Computed values

| formula | symmetry | system | theory | work function [eV] |
|---|---|---|---|---|
| Pb2CdO2I2 | - | F substituting for O in a sheet, 1 in 10 | r2SCAN+rVV10 | 2.84 |
| Sr5AgZn4 | P4/mmm, No. 123 | (101) slab, 11.2 Å thick film | optPBE-vdW | 3.17 |
| In3SbTe2 | Immm, No. 71 | (100) slab, 6.5 Å thick film | HSE06 | 4.36 |
| Sr2CuWO6 | I4/m, No. 87 | (100) slab, 5.4 Å thick film | LDA | 5.03 |
| La2Fe2O3S2 | I4/mmm, No. 139 | (100) slab, 5.9 Å thick film | PBEsol | 3.34 |
| Nb2Ni2GeSi | Pmc2_1, No. 26 | (110) slab, 9.8 Å thick film | LDA | 3.97 |
| CaPtP | P-6m2, No. 187 | (11-20) slab, 22.1 Å thick film | r2SCAN+D3(BJ)+SOC | 3.99 |
| Heusler ScNi2Ga | - | (110) slab, 8.4 Å thick film | HSE12s | 3.73 |